{"formula": "Sn9TiO20", "sg": "#12", "xc": "r2SCAN", "crystal density [g/cm3]": 6.66, "ΔE vs. competing phases [meV per atom]": 11, "cohesive energy E_c [eV per atom]": 4.99}
{"formula": "In2Mg3Se6", "sg": "#146", "xc": "r²SCAN with independent particles and HSE06's gap, at long wavelengths", "long-wavelength birefringence in the independent-particle approximation": 0.025, "long-wavelength refractive index (IPA)": 2.31}
{"formula": "(110)-oriented B20 ReSi surface", "xc": "r2SCAN", "surface energy per unit area [J/m^2]": 2.45}
{"formula": "brownmillerite GaScSr2O5", "xc": "an independent-particle absorption spectrum (r²SCAN, shifted to HSE06's gap)", "long-wavelength birefringence in the independent-particle approximation": 0.027, "spread in the absorption edge across light polarizations [eV]": 0.33, "long-wavelength refractive index (IPA)": 1.85, "high-frequency dielectric constant ε_∞ in the independent-particle approximation": 3.43, "abs. coeff. (589 nm) [per μm]": 0.00, "optical birefringence at λ = 589 nm (provided ħω is below the direct bandgap)": 0.028}
{"formula": "cubic antiperovskite BiCa3N", "xc": "G₀W₀@r²SCAN, with spin-orbit coupling where it matters, at 300 K", "p-type DOS effective mass m_d* at the G₀W₀ level [m₀]": 0.29}
{"formula": "CrCuO4", "sg": "#63", "xc": "Boltzmann equation in r²SCAN+U", "relative contribution of phonon coherences to the lattice thermal conductivity at 300 K (BTE, r2SCAN+U) [%]": 6.00, "mean relative phonon linewidth at 300 K (BTE, r2SCAN+U) [%]": 2.60}
{"formula": "ordered Mg0.2Zn0.8S", "sg": "#156", "xc": "r²SCAN's bands fitted to HSE06's (with spin-orbit coupling)", "HSE06 band gap of the underlying bands, including spin–orbit coupling [eV]": 3.48}
{"formula": "Rb3TeSe2", "sg": "#189", "xc": "r²SCAN+rVV10, without spin-orbit coupling, over all directions", "electron effective mass m* [m₀]": 0.23}